First-principles data

Crystal, Space group, Case, Method, "d_NN(Mn), bulk, q = -2 [Å]", Löwdin atomic charge on Mn in the bulk (q = -2) [e], Hirshfeld moment on the Mn atom in the bulk crystal (q = -2) [μB]
germanium, #227, "Mn_Ge at the 90° Shockley partial, Burgers vector 1/6⟨112⟩, line along ⟨110⟩, glide plane (111), core structure: glide set, with the single-period reconstruction, one defect per 16.1 Å of line", r²SCAN, 2.44, 1.01, 4.19